Computed values

## monoclinic Al3 Ta1 Ti2 (P2/m)
PBEsol results
remark: without LO-TO splitting
highest optical phonon frequency at Γ: 331 cm⁻¹

## orthorhombic Ca1 O5 V2 (Pmmn)
PBEsol results
wavenumber of the lowest-lying optical phonon at the Brillouin zone centre (negative if imaginary): 89.07 cm⁻¹

## In6P3SbAs2 (C2/m)
HISS+SOC results
remark: doubtful: the cell and its end members may not have kept one structure
mixing energy relative to In2PSb and In2PAs in the C2/m structure: 7.102 meV atom⁻¹

## triclinic Li2 Mg1 S1 Se3 Sn1 (P1)
PBEsol results
remark: without LO-TO splitting
highest optical phonon frequency at Γ: 376 cm⁻¹